First-principles data

| crystal | symmetry | system | functional | remark | lowest Γ-point phonon frequency excluding acoustic modes (imaginary reported as negative) [1/cm] |
|---|---|---|---|---|---|
| PbAl2ZrO6 | R32, rhombohedral | - | SevenNet-l3i5+D3(BJ) (machine-learned potential) | - | -230.4 |
| CdSb2S4 | R-3m | - | PET-MAD-S 1.6+D3(BJ) (machine-learned potential) | - | 39.61 |
| TiPtNiCd | I-4m2, tetragonal | - | SevenNet-0 (machine-learned potential) | doubtful: it relaxed to a cell whose proportions differ from the given one's by over 8% | 53.46 |
| YZnIn | C2/m, monoclinic | - | PET-OMAD-S (machine-learned potential) | - | 52.10 |
| ordered Ta0.5Nb0.5Pt7 | P-1, triclinic | - | PBEsol | - | 82.73 |
| Hf4SnC2As | P-6m2, hexagonal | - | MACE-MPA-0 (machine-learned potential) | - | 59.03 |
| Sr3AsClBr2 | P4/mmm | - | PBEsol | doubtful: two programs disagree under PBEsol | -65.38 |
| BaCo2Sn2 | I4/mmm, tetragonal | - | PET-OMat-S (machine-learned potential) | - | 69.48 |
| Ca4MgIn3 | R-3m, rhombohedral | - | PBEsol | - | 57.93 |
| HfTiPtS6 | Cm, monoclinic | - | rVV10 | - | -67.43 |
| AgCo2AlTe4 | I-42m | - | MACE-MPA-0 (machine-learned potential) | not the ground state | 51.25 |
| Pd2PtNi9 | P4/mmm, tetragonal | - | MACE-MPA-0 (machine-learned potential) | - | 86.63 |
| C4H3BrN2 | P2_1/c, monoclinic | P = 4 GPa | r2SCAN+D3(BJ) | - | 36.64 |
| ScInGaNiO6 | R3, rhombohedral | - | PET-OMat-S (machine-learned potential) | - | 139.7 |
| MgIr2Ge2 | Pmmn, orthorhombic | - | PET-MAD-S 1.6 (machine-learned potential) | - | 17.59 |
| Nb4Ni3Rh5 | Pm | - | SevenNet-0 (machine-learned potential) | - | 39.51 |